DFT results

At the r2SCAN-D4//rev-vdW-DF2 level, the sublimation 1/2 Ga2(C7H17N2)2Cl2H2(s) → GaC7ClH18N2(g) (C7H17N2 has SMILES CN(C)CC(C)(C)C[NH-]) (P21/c phase, molecular solid, 2 formula units in each primitive cell) (remark: the same calculation in rev-vdW-DF2 missed its lab check on differences between like compounds) shows a static sublimation energy without vibrational contributions of 124.7 kJ/mol and a ΔH$_{subl}$ at 298 K (est., static energy less 2RT) of 119.7 kJ/mol.
According to r2SCAN+rVV10, one HF molecule in amorphous SiBCN with 8 at.% H (Si$_{28}$B$_{24}$N$_{54}$C$_8$H$_{10}$ model) (at one cell's bottleneck, in a ring of 5 Si, 4 B, 1 C and 8 N atoms, centred 1.73 Å from the nearest atom of the undisturbed glass, closest contact F to H 1.79 Å, at the transition state) (remark: the glass is a bond-switching model; for the intact gas, which may also react with the glass) has a maximum guest harmonic frequency in the frozen-host approximation of 3470 cm-1, a 2nd highest guest harmonic frequency in the frozen-host approximation of 760 cm-1, a 3rd highest harmonic normal-mode frequency of the gas species with the glass network fixed of 290 cm-1, a 4th highest harmonic frequency of the guest (host atoms fixed) of 200 cm-1 and a 5th highest harmonic frequency of the guest (host atoms fixed) of 160 cm-1.
At the DFT (LDA) level, polar orthorhombic (Pca21) ZrO$_2$ with Lu on 18.8% of the cation sites and compensating vacancies on 4.69% of the O sites (no applied stress, random alloy modelled by one Zr$_{26}$Lu$_6$O$_{61}$ SQS, single-domain, axis convention: 1 the longest axis, 3 parallel to P on the fluorite-referenced branch) (remark: not checked against measurements; the polar phase is strongly distorted) shows a 31 component of the piezoelectric stress tensor e of 0.92 C m⁻², a 32 component of the piezoelectric stress tensor e of -0.52 C m⁻², a 15 component of the piezoelectric stress tensor e of 0.29 C m⁻² and a 24 component of the piezoelectric stress tensor e of 0.61 C m⁻².
At the HSE06 on r2SCAN geometries level, an O atom (neighbours Zn at 1.87 Å (which has 4 O), Zn at 1.97 Å (4 O), In at 2.03 Å (5 O); 3.18 Å from the defect) at an O vacancy (charge +2; the missing O was bonded to 2 In and 2 Zn; nearest metals In at 2.0 Å, In at 2.2 Å, Zn at 2.7 Å, Zn at 3.2 Å and Zn at 3.7 Å) in amorphous In-Ga-Zn oxide (In:Ga:Zn = 1:3:2) (remark: such values missed their lab check; a learned potential made the glass) shows a nuclear quadrupole coupling constant C_Q of ¹⁷O of -3.77 MHz and an electric-field-gradient (EFG) asymmetry η of 0.83.